MACE-MPA-0 (machine-learned potential) gives tetragonal Pb3HfTi2O9 (P4mm, No. 99) a volume of 14.4 Å³ per atom.
HSE predicts that tetragonal HfZrO4 (P-4m2, No. 115) has a calculated smallest direct gap of 6.125 eV.